gaseous Fe(CO)3(PF3), name: tricarbonyl(trifluorophosphine)iron | ωB97X-D3(BJ) (remark: a ground state's spin is unsure) | max Hirshfeld ρ_spin on one CO ligand: 0.14 | stockholder spin population of the PF3 ligand: 0.03